[GFN1-xTB (tight binding)] orthorhombic ordered Sn0.1Ge0.3Si0.6 (Imm2), +3% (100) biaxial strain: energy relative to the unstrained cell = 18.58 meV/atom, mean in-plane stress, positive in tension = 4.032 GPa
[SCAN] cubic boron nitride (BN) (F-43m), +3.6% axial strain along [111] at fixed cross-section: energy relative to the unstrained cell = 21.96 meV/atom, uniaxial stress, positive in tension = 32.10 GPa
[hybrid DFT (HSE06)] tetragonal zirconium monosulfide (ZrS) (P4/nmm), (001)-plane biaxial strain: +2%, cell clamped out of plane: energy relative to the unstrained cell = 14.41 meV/atom, mean in-plane stress, positive in tension = 5.678 GPa
[hybrid DFT (HSE06)] cubic MgLaCu2 (Fm-3m), (111)-plane biaxial strain: +3.6%, cell clamped out of plane (remark: doubtful): energy relative to the unstrained cell = 16.39 meV/atom
[DFT (r2SCAN)] triclinic MgZn2In2Se6 (P1), (100)-plane biaxial strain: +2%, cell clamped out of plane: energy relative to the unstrained cell = 5.855 meV/atom, mean in-plane stress, positive in tension = 1.696 GPa
[MACE-MPA-0 (machine-learned potential)] Ag4Cl3Br (I-42m), +1.5% uniaxial strain along [001]: energy relative to the unstrained cell = 0.070 meV/atom, uniaxial stress, positive in tension = 0.054 GPa
[PET-OMat-S (machine-learned potential)] hexagonal diamond Si (P63/mmc), -1.5% biaxial strain in the (0001) plane: energy relative to the unstrained cell = 6.529 meV/atom, mean in-plane stress, positive in tension = -3.388 GPa
[DFT (LDA)] tetragonal ordered Mg0.5Cd0.5SiP2 (I-4), -1.2% (001) biaxial strain: energy relative to the unstrained cell = 1.799 meV/atom, mean in-plane stress, positive in tension = -1.198 GPa
[DFT (LDA)] GeBi2Te4 (R-3m), +1.5% uniaxial strain along [1-100]: energy relative to the unstrained cell = 1.343 meV/atom, uniaxial stress, positive in tension = 0.924 GPa
[SOGGA11] Mg3SSe2 (Immm), +2% biaxial strain in the (001) plane: energy relative to the unstrained cell = 6.489 meV/atom, mean in-plane stress, positive in tension = 2.727 GPa
[SevenNet-0 (machine-learned potential)] cubic ScPdNi4 (F-43m), uniaxial strain ε = -3% along [110]: energy relative to the unstrained cell = 5.316 meV/atom, uniaxial stress, positive in tension = -4.487 GPa
[MACE-MPA-0 (machine-learned potential)] Pd (Fm-3m), -1.6% uniaxial strain along [111]: energy relative to the unstrained cell = 2.415 meV/atom, uniaxial stress, positive in tension = -3.123 GPa
[SCAN] trigonal LaPbSbO6 (P312), +2% (11-20) biaxial strain: energy relative to the unstrained cell = 5.690 meV/atom, mean in-plane stress, positive in tension = 3.186 GPa
[DFT (PBEsol)] tetragonal AgBS2 (I-42d), -2% (001) biaxial strain: energy relative to the unstrained cell = 4.795 meV/atom, mean in-plane stress, positive in tension = -2.451 GPa
[r²SCAN+D3(BJ)] Zr2SSe2Te (Pm), +0.8% uniaxial strain along [001]: energy relative to the unstrained cell = 0.530 meV/atom, uniaxial stress, positive in tension = 0.805 GPa
[DFT (r2SCAN)] MgCd4S2Se3 (R3m), -3% uniaxial strain along [0001]: energy relative to the unstrained cell = 4.835 meV/atom, uniaxial stress, positive in tension = -1.871 GPa
[DFT (LDA)] trigonal ordered In0.75Al0.25As (P3m1), -0.75% (0001) biaxial strain: energy relative to the unstrained cell = 1.267 meV/atom, mean in-plane stress, positive in tension = -1.022 GPa
[PET-OMat-S (machine-learned potential)] epsilon-iron, +2.25% shear, axes [0001] and [1-100]: energy relative to the unstrained cell = 1.770 meV/atom, shear stress = 2.448 GPa
[DFT (PBEsol)] monoclinic indium(III) sulfide (In2S3) (C2/m), +2% (001) biaxial strain: energy relative to the unstrained cell = 5.741 meV/atom, mean in-plane stress, positive in tension = 1.937 GPa
[N12] Al2NP (R3m), -4.5% biaxial strain in the (0001) plane: energy relative to the unstrained cell = 36.01 meV/atom, mean in-plane stress, positive in tension = -7.652 GPa
[MACE-MPA-0 (machine-learned potential)] Mg3BN3 (P4/mmm), -1.6% biaxial strain in the (001) plane: energy relative to the unstrained cell = 3.576 meV/atom, mean in-plane stress, positive in tension = -3.392 GPa
[DFT (r2SCAN)] Hf2GeN4 (I-42d), +2.4% uniaxial strain along [001], other dimensions held: energy relative to the unstrained cell = 6.279 meV/atom, uniaxial stress, positive in tension = 6.246 GPa
[DFT (r2SCAN)] triclinic ordered Zn1.5Hg0.5WO4 (P1), uniaxial strain ε = +2.4% along [001]: energy relative to the unstrained cell = 1.258 meV/atom, uniaxial stress, positive in tension = 1.173 GPa
[SevenNet-0 (machine-learned potential)] spinel MgV2O4 (Fd-3m), uniaxial strain ε = +1.6% along [001] (remark: not the ground state): energy relative to the unstrained cell = 0.018 meV/atom, uniaxial stress, positive in tension = 0.173 GPa
[PET-MAD-S 1.6+D3(BJ) (machine-learned potential)] monoclinic HfZrSnS6 (Cm), +1% (001) biaxial strain: energy relative to the unstrained cell = 2.000 meV/atom, mean in-plane stress, positive in tension = 1.434 GPa
[EAM (force field)] Ta5Pt (C2/m), +0.75% biaxial strain in the (100) plane: energy relative to the unstrained cell = 1.183 meV/atom, mean in-plane stress, positive in tension = 1.415 GPa
[DFT (LDA)] orthorhombic tin monoxide (SnO) (Pmn2_1), +1.5% shear, axes [100] and [010]: energy relative to the unstrained cell = 0.089 meV/atom, shear stress = 0.103 GPa
[r²SCAN-L] Ge5Si (P3m1), -0.8% uniaxial strain along [0001]: energy relative to the unstrained cell = 1.015 meV/atom, uniaxial stress, positive in tension = -1.115 GPa
[PET-MAD-S 1.6+D3(BJ) (machine-learned potential)] monoclinic ordered Sr0.75Ca0.25Se2 (P2), +2.4% axial strain along [001] at fixed cross-section: energy relative to the unstrained cell = 2.772 meV/atom, uniaxial stress, positive in tension = 1.288 GPa
[DFT (LDA)] monoclinic KRbMg3GeP4 (P2), uniaxial strain ε = -2.4% along [001]: energy relative to the unstrained cell = 1.682 meV/atom, uniaxial stress, positive in tension = -0.912 GPa
[DFT (PBEsol)] Ca3ZnO4 (Cmmm), -2.4% uniaxial strain along [001], other dimensions held: energy relative to the unstrained cell = 5.307 meV/atom, uniaxial stress, positive in tension = -5.810 GPa
[PET-MAD-S 1.6 (machine-learned potential)] cubic platinum pernitride (PtN2) (Pa-3), +0.8% (001) biaxial strain: energy relative to the unstrained cell = 2.663 meV/atom, mean in-plane stress, positive in tension = 5.665 GPa